Computed values

According to r²SCAN, the (Hᵢ–C_O) defect complex in bixbyite indium oxide (Ia-3, cubic) (charge +1, atom: In with 1 C at 2.09 Å and 5 O at 2.11 to 2.57 Å, 2.1 Å from the defect) has a net Bader charge on In in the ground state of 1.69 e and a Bader charge difference Δq of In (defective minus pristine crystal) of -0.24 e.
According to RPBE on rescaled rev-vdW-DF2 geometries, one Cl-for-Si substitution 5.6 Å deep in ZrSi₂(021) with Si termination (axes c < a < b) (remark: the same calculation in rev-vdW-DF2 missed its lab check on pure metals) has a Cl_Si defect formation energy with chemical potentials fixed by gas-phase HCl minus ½ H₂ for Cl and the elemental solid for Si of 2.57 eV.
At the r2SCAN on HSE06 geometries level, Ag_Si in alpha-quartz silica (P3₂21, trigonal) (charge -2, spin 1/2, about C2 symmetry, nucleus: O with 1 Si at 1.56 Å and 1 Ag at 1.99 Å, 1.99 Å from the atom with the most spin, mean of 2 alike) (remark: in a test radical the isotropic part was over 25% off the all-electron value) shows an a_iso(¹⁷O) of -38.9 MHz and an axial component of the ¹⁷O hyperfine tensor, (A∥ − A_iso)/2 of -19.1 MHz.
According to HISS, the O-site N dopant in amorphous InGaZnO (In/Ga/Zn = 1/1/4) (O site, originally CN = 4 with r(O–Ga) = 1.84, 1.88 Å and r(O–Zn) = 2.02, 2.25 Å, E_C − E_F = 0, w.r.t. ½N₂ and ½O₂) (remark: a learned potential made the glass; not checked against measurements, and a related check on crystals missed; one site in one model; includes a lasting rearrangement of the glass) has a formation energy at charge -1 of 3.30 eV.